Calculated properties

formula  case  functional  remark  result
a free-standing (-101) film of 8 cation layers cut from monoclinic (P21/c) Hf0.5Zr0.5O2  Hf and Zr in alternate planes, with 3 HF taken up on each face per 35 Å² cell  r2SCAN on r2SCAN+rVV10 geometries  not checked against measurements; sensitive to the arrangement of H  magnitude of the difference between its faces' vacuum levels 0.00 eV
free-standing (100) slab of polar orthorhombic (Pca21) HfO2 with 6 cation layers  polar axis ∥ c, double-sided HCl adsorption at 2 per 25 Å² per face  HSE06 on r2SCAN+rVV10 geometries  not checked against measurements; sensitive to the arrangement of H  magnitude of the difference between its faces' vacuum levels 0.00 eV; change in ionisation energy from the bare film (from the bulk band edge, mean of both faces) 0.78 eV
free-standing (110) slab of polar orthorhombic (Pca21) ZrO2 with 8 cation layers  polar axis ∥ c, double-sided HF adsorption at 3 per 37 Å² per face  r2SCAN+rVV10  not checked against measurements; sensitive to the arrangement of H  magnitude of the difference between its faces' vacuum levels 0.00 eV; change in ionisation energy from the bare film (from the bulk band edge, mean of both faces) 1.76 eV